Task: estimate the r²SCAN result for monoclinic P21/c HfO2 co-doped with La (6.25%) and V (6.25%) on the cation sublattice (fully relaxed, single Hf28La2V2O64 SQS) (remark: not checked against measurements).
Answer: average high-frequency dielectric constant ε∞ 4.73

Task: estimate the PBEsol on HSE06 geometries result for calcium substituting for gallium neighboring iron substituting for gallium in GaN (charge -1, spin 5/2, about Cs symmetry, nucleus: Ga with 4 N at 1.94 to 1.95 Å, 3.15 Å from the atom with the most spin, mean of 2 alike).
Answer: ⁶⁹Ga nuclear quadrupole coupling eQV_zz/h -1.50 MHz and net spin within the atom's Voronoi cell 0.012 electrons

Task: estimate the HSE06 result for an O vacancy near the interface of SiO2 on relaxed Si0.25Ge0.75(001) (0.0 Å into the amorphous SiO2 from interface 1) (remark: one site in one model; one charge is only metastable; this method missed its lab check).
Answer: energy of the 0/-1 transition level relative to the valence-band edge of Si0.25Ge0.75 3.31 eV, energy of the 0/-2 transition level relative to the valence-band edge of Si0.25Ge0.75 2.20 eV and energy of the -1/-2 transition level relative to the valence-band edge of Si0.25Ge0.75 1.09 eV

Task: estimate the PBEsol result for layered hexagonal (held flat) AlN with Mg on 8.33% of the cation sites and Si on 8.33% of the cation sites (clamped to the wurtzite phase's (0001) plane at 0% biaxial strain, one quasi-random Al40Mg4Si4N48 cell) (remark: not checked against measurements).
Answer: energy above the wurtzite film 382.4 meV per formula unit

Task: estimate the HSE06 on r2SCAN geometries result for Ta-doped β-Ga2O3 (C2/m, 4.17% of Ga sites substituted, 1.6×10²¹ cm⁻³) (dopants: neutral and periodic, site neighbors: 6 O, lattice: undoped r2SCAN, site symmetry: m, SOC: off) (remark: not checked against measurements; unreliable, as the coarse k-mesh may polarize the carriers falsely).
Answer: net magnetic moment per dopant 1 μB, site-projected magnetic moment of Ta 0.74 μB and magnetic moment on the nearest neighbors of Ta -0.01 μB

Q: What does HSE06 give for copper substituting for zinc in ZnO (total magnetization (μB): 2 for q = +1, 1 for q = 0) (remark: the carrier changes its orbital on the way; from an extrapolated curve; such barriers missed their lab check, and real ones can be far lower)?
A: The classical electron-capture energy barrier from the crossing of the configuration-coordinate curves, initial charge +1 is 0.93 eV, the Marcus electron-capture barrier, q = +1 is 1.12 eV and the Marcus-theory energy barrier to hole capture, initial charge 0 is 0.08 eV.

Q: What does HSE06 give for Mn substituting for Pt in free-standing monolayer 1T-PtSe2 (remark: a hybrid suits the metal reservoir poorly; a lower bound, as the guest's own compounds aren't counted; not checked against measurements)?
A: The formation energy E_f of the neutral defect in the Pt-rich limit, relative to alpha-Mn is -0.16 eV and the formation energy E_f of the neutral defect in the Se-rich limit, relative to alpha-Mn is -1.71 eV.

Task: estimate the LAK on r2SCAN geometries result for an O atom (bonded to 3 In; 3.97 Å from the defect) at interstitial H (charge +1; as a hydroxyl; nearest metals Zn at 2.4 Å, In at 2.6 Å, In at 2.7 Å, In at 3.0 Å and In at 3.1 Å) in a-In-Zn-O (cation ratio In:Zn = 5:1) (remark: such values missed their lab check; a learned potential made the glass).
Answer: oxygen-17 quadrupolar coupling C_Q -4.82 MHz